* MoGeO2 [C2/m], -2% biaxial strain in the (010) plane: r²SCAN DOS near EF (about ±0.2 eV) 0.328 states/eV per atom, average Fermi velocity 6.474 10⁵ m/s, ⟨σ∥⟩ (tension positive) -7.212 GPa
* Au3Hf2Mg [P4/mmm], at 2.5 GPa: r²SCAN DOS near EF (about ±0.2 eV) 0.705 states/eV per atom
* GaIn2As2Sb [P3m1], +1.6% uniaxial strain along [0001]: HSE12 DOS near EF (about ±0.2 eV) 0.029 states/eV per atom
* SnNb5 [Cmmm]: LDA DOS near EF (about ±0.2 eV) 0.894 states/eV per atom